Formula & Symmetry & Functional & Lanthanum 5d occupation number per atom & Band center ε_5d − E_F of occupied La states [eV] & Lanthanum 4f occupation number per atom & Band center ε_4f − E_F of occupied La states [eV] & Copper 3d occupation number per atom & Band center ε_3d − E_F of occupied Cu states [eV] \\
\hline
LaMg₃Cu₈ & R3m, no. 160 & r²SCAN & 3.1 & -2.53 & 0.2 & -2.15 & 9.8 & -3.19 \\